Simulation summary

When monoclinic (P21/c) HfO2 with La on 6.25% and Gd on 6.25% of cation sites and compensating vacancies on 3.12% of O sites (0 GPa, Hf28La2Gd2O62 quasirandom supercell, single configuration) is calculated with HSE06 on r²SCAN+rVV10 geometries (remark: not checked against measurements; 4f levels left out), the computed band gap (counting any defect levels) is 4.96 eV.

We ran HSE06 on r²SCAN+rVV10 geometries on rock salt-type GaN:Y (16.7% of cations) (0 GPa, Ga40Y8N48 quasirandom supercell, single configuration) (remark: this method missed its lab check) and found that its computed band gap (counting any defect levels) is 2.49 eV.

We ran r²SCAN+rVV10 on gallium-doped Hf0.5Zr0.5O2, antipolar orthorhombic phase (Pbca), 6.25% of cation sites doped, 1.56% of oxygen sites vacant as compensation (Hf15Zr15Ga2O63 SQS supercell, one configuration, matched to the polar phase's (001) plane at -2% biaxial strain, own lowest-energy orientation) (remark: not checked against measurements) and found that its computed band gap (counting any defect levels) is 4.09 eV.

We ran HSE06 on r²SCAN+rVV10 geometries on the (21-30) 180° domain wall in wurtzite InN (array of kinks spaced 2.5 cells apart on an IDB*, wall moves as the kinks move, -2% equibiaxial strain in the (0001) plane) (remark: not checked against measurements; small changes of the gap are unreliable) and found that its computed band gap (of a single domain, on the supercell's k-mesh) is 0.71 eV, its computed band gap (with the walls, on the supercell's k-mesh) is 0.77 eV, its valence band edge relative to a single domain's is 0.00 eV and its conduction band edge relative to a single domain's is 0.05 eV.

When the NbOI2-type NbOBr2 monolayer (at -2% strain along the halogen-bridged axis with the other axis held, relaxed from a polar start) is calculated with r²SCAN (remark: not checked against measurements), the computed band gap is 1.19 eV.

When perovskite SrHfO3 with 1 Mg_Hf and 2 Ta_Hf substitutions in 8 formula units (lowest-energy arrangement identified, zero stress, space group P-1) is calculated with HSE06 on r²SCAN+rVV10 geometries (remark: not checked against measurements), the computed band gap is 5.06 eV.

We ran HSE06 on r²SCAN+rVV10 geometries on antipolar orthorhombic (Pbca) Hf0.5Zr0.5O2 doped with 6.25 cat.% Ge (Hf15Zr15Ge2O64 SQS supercell, one configuration, matched to the polar phase's (111) plane at +1% biaxial strain, own lowest-energy orientation) (remark: not checked against measurements) and found that its computed band gap (counting any defect levels) is 4.95 eV.

We ran HSE06 on r²SCAN+rVV10 geometries on wurtzite GaN carrying Mg on the cation sublattice at 8.33% site occupancy and O on the anion sublattice at 8.33% site occupancy (0 GPa, Ga44Mg4N44O4 quasirandom supercell, single configuration) (remark: this method missed its lab check) and found that its computed band gap (counting any defect levels) is 3.19 eV.